Simulation summary

DFT (r2SCAN) gives monoclinic Ba₂InPaS₆ (P2₁/c) a bulk modulus B of 65 GPa.
DFT (r2SCAN) predicts that tetragonal BeB₂CN₄ (I4̄) has a bulk modulus B of 364 GPa.
DFT (r2SCAN) predicts that monoclinic Rb₄Hg₃Zn₃Ge₂Se₁₂ (C2/c) has a bulk modulus B of 28 GPa.
DFT (r2SCAN) gives orthorhombic ordered Ge₀.₉Si₀.₁ (Cmcm) a bulk modulus B of 70 GPa.
DFT (r2SCAN) gives orthorhombic TlCl₃ (Fddd) a bulk modulus B of 11 GPa.
DFT (r2SCAN) predicts that orthorhombic BaSr₂Be₄Si₄B₄O₂₁ (Pmn2₁) has a bulk modulus B of 73 GPa.
r2SCAN+rVV10 predicts that orthorhombic CsInO₂ (Pna2₁) has a bulk modulus B of 50 GPa.
DFT (r2SCAN) predicts that rhombohedral Tc₃N₂ (R3̄m) has a bulk modulus B of 370 GPa.